Calculated properties

DFT-PBEsol predicts that A15 Cr₃Si has an electron-phonon-coupling-weighted log-average phonon energy of 33.4 meV, a defect-free London length λL of 48 nm, a ξ_clean of 2561 nm and an electron–phonon coupling constant times mean square phonon energy of 413 meV².